Calculated properties

rhombohedral Co4Ge3As (No. 146), (01-12) slab; r²SCAN; adsorption energy of H by r2SCAN: -0.26 eV; adsorption energy of S by r2SCAN: -0.96 eV; adsorption energy of H less that of S by r2SCAN: 0.70 eV